- AlMnY (space group P-62m, hexagonal): r²SCAN net magnetic moment μ 0.51 μ_B/atom
- AgNa2Sb (space group Cmcm, orthorhombic): HSE calculated direct gap E_g^dir 1.15 eV
- AsAuK2S4 (space group P2_1/m, monoclinic): r2SCAN+rVV10 E_f -0.75 eV atom⁻¹
- CrO6Rb3Sc2 (space group R-3m, rhombohedral): GGA-PBEsol (remark: the magnetic order is undecided) maximum atomic magnetic moment μ_max 2.48 μ_B, net magnetization 0.21 T, energy by which FM order is favored over the best competing order 0.0 meV per magnetic atom
- I6K2Os (space group P2_1/c, monoclinic): r2SCAN+rVV10 calculated direct gap E_g^dir 0.38 eV
- S2TlY (space group R-3m, rhombohedral): r2SCAN+rVV10 cell volume per atom 25.8 Å³ per atom
- LaPdTe (space group P6_3/mmc, hexagonal): GGA-PBE density 8.04 g/cm3, decomposition energy (negative if stable) 101 meV atom⁻¹, cohesion energy 4.60 eV atom⁻¹, N(E_F) 1.08 per eV per atom
- EuHgPb (space group P6_3mc, hexagonal): r2SCAN+rVV10 G-modulus 26.3 GPa, Young's modulus (Y) 67 GPa
- Ca3Cl3Sb (space group Pm-3m, cubic): r2SCAN+rVV10 density 2.79 g/cm3, decomposition energy (negative if stable) 75 meV atom⁻¹, cohesion energy 4.10 eV atom⁻¹
- rutile rhenium dioxide: GGA-PBE density 11.05 g/cm3, decomposition energy (negative if stable) 147 meV atom⁻¹, cohesion energy 6.04 eV atom⁻¹, N(E_F) 0.73 per eV per atom; vs measured: ReO2 (phase not stated): density = 11.4 g/cm³ (orthorhombic)
- Tl2SiF6 (space group Fm-3m): r2SCAN+rVV10 incompressibility 30 GPa
- Ag2C6CuN6Na3 (space group C2/m, monoclinic): r²SCAN decomposition energy (negative if stable) 218 meV atom⁻¹
- La3MgN (space group Pm-3m, cubic): r²SCAN incompressibility 58 GPa
- Mn3O6V (space group Ia-3, cubic): r2SCAN+U density 4.89 g/cm3, N(E_F) 0.047 per eV per atom
- Nd(OH)3·H2O (space group P2_1/m, monoclinic): r²SCAN (remark: 4f levels left out) calculated energy band gap 5.24 eV
- Cs2NaNiF6 (space group C2/m): r2SCAN+U (remark: the magnetic order is undecided) net magnetic moment μ 0.10 μ_B/atom
- F8NiV (space group P-1, triclinic): r2SCAN+U density 3.15 g/cm3, decomposition energy (negative if stable) 13 meV atom⁻¹
- Co5Ni (space group P4/mmm): r²SCAN maximum atomic magnetic moment μ_max 2.07 μ_B, net magnetization 1.82 T, spin polarization ratio at the Fermi energy (absolute value) 72 %, energy by which FM order is favored over the best competing order 178 meV per magnetic atom
- Na4Mn3O8 (space group F222): r2SCAN+U E_f -1.82 eV atom⁻¹
- Tb2CH2 (space group P-3m1, trigonal): GGA-PBE cell volume per atom 14.3 Å³ per atom
- Mn2P2Zr (space group I4/mmm, tetragonal): r²SCAN maximum atomic magnetic moment μ_max 2.12 μ_B, net magnetization 0.00 T, spin polarization ratio at the Fermi energy (absolute value) 0.0 %, energy by which FM order is favored over the best competing order -14 meV per magnetic atom
- monoclinic sodium nickelate: HSE06+D3 calculated direct gap E_g^dir 2.51 eV, density 5.01 g/cm3; vs measured: density = 4.72 g/cm³ (monoclinic low-temperature form)
- Hf4WN4 (space group P4/nmm), no spin: r²SCAN density 14.50 g/cm3, cohesion energy 7.52 eV atom⁻¹, N(E_F) 0.25 per eV per atom
- Ar2F3K3 (space group I4/mmm, tetragonal): r2SCAN+rVV10 E_f -2.20 eV atom⁻¹
- elpasolite CrF6K2Na: r²SCAN net magnetic moment μ 0.00 μ_B/atom
- KCr2Te2 (space group I4/mmm): GGA-PBE density 4.81 g/cm3, cohesion energy 3.09 eV atom⁻¹, N(E_F) 0.63 per eV per atom
- Li2B4O7 (LTB) (space group C2, monoclinic): PBE0 DFT-PBE0 energy gap E_g 7.60 eV; vs measured: Li2B4O7 (I41cd): optical gap = 7.3 eV (absorption edge)
- ordered Rb0.2Li0.8Br (space group P2_1, monoclinic): GGA-PBE net magnetic moment μ 0.00 μ_B/atom
- MnN4Ta3 (space group P2/c, monoclinic): r²SCAN maximum atomic magnetic moment μ_max 3.97 μ_B, net magnetization 0.01 T, spin polarization ratio at the Fermi energy (absolute value) 18 %
- AuBi2Pr (space group P4/nmm, tetragonal): r2SCAN+rVV10 E_f -0.67 eV atom⁻¹
- O2SbTl (space group C2/c, monoclinic): vdW-DF-cx E_f -1.11 eV atom⁻¹
- K2Nb4O17Rb2V2 (space group P-3m1, trigonal): r2SCAN+rVV10 density 4.21 g/cm3, decomposition energy (negative if stable) 46 meV atom⁻¹, cohesion energy 6.01 eV atom⁻¹